According to one-shot HSE06 on r²SCAN+rVV10 orbitals and geometries, a free-standing Hf0.5Zr0.5O2 slab (parent phase: tetragonal P42/nmc, orientation: (112), cation layers: 8) (hkl for a 3.6 × 3.6 × 5.2 Å cell, Hf/Zr planes alternating, 3 × (O → NH) per face per 37 Å²) (remark: not checked against measurements; rough, as the bare film leaves this phase) has an energy change from the bare film (per O replaced by NH, taking up NH3 and giving off H2O, negative if favorable) of 0.955 eV.